orthorhombic PdWO4 (Cmcm) (without spin polarization) was studied in r²SCANh, where its calculated VBM–CBM gap equals 1.48 eV.
monoclinic Si3B22C4 (Cm) was studied in HSE06 hybrid DFT, where its calculated VBM–CBM gap equals 2.33 eV.
Within r²SCAN+rVV10, monoclinic Ti5CO5 (C2/m) is found to have a calculated VBM–CBM gap of 0.00 eV.
Within r2SCAN meta-GGA, SrAlC2 (R-3m) is found to have a calculated VBM–CBM gap of 1.06 eV.